We ran r2SCAN on Rb2(O2)F6 (P1) and found that its energy offset between the first and second valence bands is 0.30 eV. We ran r2SCAN on Ge5Si11 (P1) and found that its energy offset between the first and second valence bands is 0.00 eV.